DFT (r2SCAN) gives Ca2HfNbN4 (P2/m) (remark: metallic, and in good metals electrons carry most of the heat) a bulk over shear modulus of 1.31, a longitudinal sound speed of 7.58 km/s, a transverse sound speed of 4.66 km/s, a mean sound speed of 5.14 km/s, a Debye temperature of 660 K and a minimum lattice thermal conductivity of 1.7 W/(m K).
DFT (r2SCAN) gives AgAu2 (I4/mmm) (remark: metallic, and in good metals electrons carry most of the heat) a bulk over shear modulus of 5.40, a longitudinal sound speed of 3.27 km/s, a transverse sound speed of 1.26 km/s, a mean sound speed of 1.43 km/s, a Debye temperature of 164 K and a minimum lattice thermal conductivity of 0.48 W/(m K).
DFT (r2SCAN) predicts that La2Rh3Sn5 (Ibam) (remark: metallic, and in good metals electrons carry most of the heat) has a bulk over shear modulus of 2.73, a longitudinal sound speed of 4.22 km/s, a transverse sound speed of 2.09 km/s, a mean sound speed of 2.35 km/s, a Debye temperature of 247 K and a minimum lattice thermal conductivity of 0.58 W/(m K).
DFT (r2SCAN) gives ScTa2Ru (Immm) (remark: metallic, and in good metals electrons carry most of the heat) a bulk over shear modulus of 2.12, a longitudinal sound speed of 4.83 km/s, a transverse sound speed of 2.60 km/s, a mean sound speed of 2.90 km/s, a Debye temperature of 333 K and a minimum lattice thermal conductivity of 0.83 W/(m K).
DFT (r2SCAN) predicts that RuTa4S8 (P63/mmc) (remark: metallic, and in good metals electrons carry most of the heat) has a bulk over shear modulus of 1.40, a longitudinal sound speed of 5.23 km/s, a transverse sound speed of 3.16 km/s, a mean sound speed of 3.50 km/s, a Debye temperature of 400 K and a minimum lattice thermal conductivity of 0.95 W/(m K).
DFT (r2SCAN) gives TiTa2Rh9 (P4/mmm) (remark: metallic, and in good metals electrons carry most of the heat) a bulk over shear modulus of 1.72, a longitudinal sound speed of 6.12 km/s, a transverse sound speed of 3.50 km/s, a mean sound speed of 3.89 km/s, a Debye temperature of 478 K and a minimum lattice thermal conductivity of 1.2 W/(m K).
r²SCAN+rVV10 predicts that ordered Sr0.5Ca0.5Se (R-3m) has a bulk over shear modulus of 1.49, a longitudinal sound speed of 4.73 km/s, a transverse sound speed of 2.81 km/s, a mean sound speed of 3.12 km/s, a Debye temperature of 305 K and a minimum lattice thermal conductivity of 0.62 W/(m K).
DFT (r2SCAN) predicts that YCu2O4 (C2/c) has a bulk over shear modulus of 2.45, a longitudinal sound speed of 6.64 km/s, a transverse sound speed of 3.41 km/s, a mean sound speed of 3.82 km/s, a Debye temperature of 514 K and a minimum lattice thermal conductivity of 1.5 W/(m K).
DFT (r2SCAN) gives ordered In0.75Ga0.25Sn (P4/mmm) (remark: metallic, and in good metals electrons carry most of the heat) a bulk over shear modulus of 9.03, a longitudinal sound speed of 2.75 km/s, a transverse sound speed of 0.85 km/s, a mean sound speed of 0.97 km/s, a Debye temperature of 98 K and a minimum lattice thermal conductivity of 0.28 W/(m K).
DFT (r2SCAN) gives ordered Zr3In0.5Ga0.5 (P4/mmm) (remark: metallic, and in good metals electrons carry most of the heat) a bulk over shear modulus of 1.86, a longitudinal sound speed of 4.96 km/s, a transverse sound speed of 2.77 km/s, a mean sound speed of 3.09 km/s, a Debye temperature of 331 K and a minimum lattice thermal conductivity of 0.76 W/(m K).
DFT (r2SCAN) predicts that Ca2CuPdN2 (Pmmm) (remark: metallic, and in good metals electrons carry most of the heat) has a bulk over shear modulus of 2.07, a longitudinal sound speed of 5.93 km/s, a transverse sound speed of 3.21 km/s, a mean sound speed of 3.59 km/s, a Debye temperature of 425 K and a minimum lattice thermal conductivity of 1.1 W/(m K).
DFT (r2SCAN) gives Ni2ZnP (Pnma) (remark: metallic, and in good metals electrons carry most of the heat) a bulk over shear modulus of 2.60, a longitudinal sound speed of 5.77 km/s, a transverse sound speed of 2.91 km/s, a mean sound speed of 3.26 km/s, a Debye temperature of 425 K and a minimum lattice thermal conductivity of 1.2 W/(m K).